triclinic ordered In0.5Ga0.5As (space group P1), neutral vacancy on the arsenic sublattice (site 2 of 6), periodic cell with 24 atoms / DFT (r2SCAN) / average outward breathing displacement of the defect's nearest neighbours -0.134 Å / largest displacement magnitude among host-lattice atoms 0.883 Å
monoclinic Ag7Cu6Al (space group Pm), neutral vacancy on the copper sublattice (site 6 of 6), periodic cell with 28 atoms / DFT (PBEsol) / average outward breathing displacement of the defect's nearest neighbours -0.012 Å / largest displacement magnitude among host-lattice atoms 0.121 Å
FeCoNi (space group Imm2), neutral Fe vacancy, 27-atom cell / DFT-LDA / average outward breathing displacement of the defect's nearest neighbours -0.019 Å / largest displacement magnitude among host-lattice atoms 0.104 Å
tetragonal MgY2Ge2 (space group P4/mbm), neutral vacancy on the magnesium sublattice, periodic cell with 30 atoms / DFT (PBEsol) / average outward breathing displacement of the defect's nearest neighbours 0.013 Å / largest displacement magnitude among host-lattice atoms 0.051 Å
orthorhombic ordered Hf0.5Ti0.5Si2 (space group F222), neutral vacancy on the silicon sublattice (10-fold site), periodic cell with 36 atoms / DFT (PBEsol) / average outward breathing displacement of the defect's nearest neighbours -0.011 Å / largest displacement magnitude among host-lattice atoms 0.053 Å
trigonal ordered CuGa0.5Al0.5O2 (space group P-3m1), neutral vacancy on the gallium sublattice, periodic cell with 32 atoms / DFT (PBEsol) / average outward breathing displacement of the defect's nearest neighbours 0.110 Å / largest displacement magnitude among host-lattice atoms 0.128 Å
monoclinic Sc5Ta5Ge6 (space group Pm), neutral vacancy on the germanium sublattice (site 1 of 6), periodic cell with 32 atoms / DFT (r2SCAN) / average outward breathing displacement of the defect's nearest neighbours -0.004 Å / largest displacement magnitude among host-lattice atoms 0.392 Å
rhombohedral CoZnO3 (space group R-3), neutral cobalt antisite on the zinc site, periodic cell with 40 atoms / DFT (PBE) / average outward breathing displacement of the defect's nearest neighbours -0.116 Å / largest displacement magnitude among host-lattice atoms 0.167 Å
monoclinic TiSiN2O (space group Cc), neutral vacancy on the silicon sublattice, periodic cell with 30 atoms / DFT (PBEsol) / average outward breathing displacement of the defect's nearest neighbours 0.307 Å / largest displacement magnitude among host-lattice atoms 1.033 Å
WMoSe2Te2 (space group P3m1), neutral Se vacancy (next to 3 W), 24-atom cell / rev-vdW-DF2 / average outward breathing displacement of the defect's nearest neighbours -0.113 Å / largest displacement magnitude among host-lattice atoms 0.136 Å
cubic MgCu4Sn (space group F-43m), neutral magnesium antisite on the tin site, periodic cell with 24 atoms / DFT (r2SCAN) / average outward breathing displacement of the defect's nearest neighbours -0.023 Å / largest displacement magnitude among host-lattice atoms 0.038 Å
lautite (CuAsS) (space group Pnma), neutral vacancy on the sulfur sublattice, periodic cell with 24 atoms / DFT (r2SCAN) / average outward breathing displacement of the defect's nearest neighbours 0.264 Å / largest displacement magnitude among host-lattice atoms 0.494 Å
Ti2TaVSi4 (space group Pmm2), neutral Ta-on-V antisite, 32-atom cell / DFT (PBE) / average outward breathing displacement of the defect's nearest neighbours 0.063 Å / largest displacement magnitude among host-lattice atoms 0.140 Å
monoclinic In6Se5S (space group Cm), neutral vacancy on the selenium sublattice (site 3 of 5), periodic cell with 36 atoms / PBE+D3(BJ) / average outward breathing displacement of the defect's nearest neighbours -0.320 Å / largest displacement magnitude among host-lattice atoms 0.363 Å
monoclinic HfVO4 (space group P2_1), neutral vacancy on the oxygen sublattice (site 1 of 4), periodic cell with 24 atoms / DFT (r2SCAN) / average outward breathing displacement of the defect's nearest neighbours 0.121 Å / largest displacement magnitude among host-lattice atoms 0.378 Å
orthorhombic PtPdSi2 (space group Pmn2_1), neutral vacancy on the silicon sublattice (site 2 of 2), periodic cell with 32 atoms / DFT-LDA / average outward breathing displacement of the defect's nearest neighbours -0.004 Å / largest displacement magnitude among host-lattice atoms 0.112 Å
Cd8S7Se (space group Cmmm), neutral S vacancy (site 3 of 3), 32-atom cell / DFT (r2SCAN) / average outward breathing displacement of the defect's nearest neighbours -0.082 Å / largest displacement magnitude among host-lattice atoms 0.654 Å
Ge3Si3N8 (space group Pm), neutral Ge vacancy (site 3 of 3), 28-atom cell / DFT (PBEsol) / average outward breathing displacement of the defect's nearest neighbours 0.009 Å / largest displacement magnitude among host-lattice atoms 0.214 Å
θ-Al2O3 (space group C2/m), neutral Al vacancy (4-fold site), 30-atom cell / DFT (r2SCAN) / average outward breathing displacement of the defect's nearest neighbours 0.094 Å / largest displacement magnitude among host-lattice atoms 0.153 Å
PdAu (space group R-3m), neutral Au vacancy, 32-atom cell / DFT (PBEsol) / average outward breathing displacement of the defect's nearest neighbours -0.051 Å / largest displacement magnitude among host-lattice atoms 0.071 Å
rhombohedral ordered Hf0.5Zr0.5C (space group R-3m), neutral vacancy on the zirconium sublattice, periodic cell with 28 atoms / DFT (PBEsol) / average outward breathing displacement of the defect's nearest neighbours 0.105 Å / largest displacement magnitude among host-lattice atoms 0.105 Å
InGa4AlP6 (space group P1), neutral Ga-on-P antisite (site 2 of 6), 24-atom cell / DFT (PBEsol) / average outward breathing displacement of the defect's nearest neighbours 0.068 Å / largest displacement magnitude among host-lattice atoms 0.164 Å
Li2TaSbO6 (space group R3), neutral Li vacancy (site 1 of 2), 40-atom cell / DFT (PBEsol) / average outward breathing displacement of the defect's nearest neighbours 0.090 Å / largest displacement magnitude among host-lattice atoms 0.093 Å
Sc2ZnAl (space group Fm-3m), neutral Zn vacancy, 32-atom cell / DFT (PBEsol) / average outward breathing displacement of the defect's nearest neighbours -0.075 Å / largest displacement magnitude among host-lattice atoms 0.075 Å